{"formula": "Al(CH₃)₂Cl on Al-terminated RuAl(100)", "xc": "rev-vdW-DF2", "shortest Al_ads–Al_surf distance [Å]": 2.59, "shortest Al-Ru distance (adsorbate Al, surface Ru) [Å]": 2.59, "shortest C-Al distance (adsorbate C, surface Al) [Å]": 2.26, "shortest Cl-Al distance (adsorbate Cl, surface Al) [Å]": 2.40, "longest Al–C bond in the adsorbed species [Å]": 2.13, "intramolecular Al–Cl bond length of the adsorbed species [Å]": 2.35}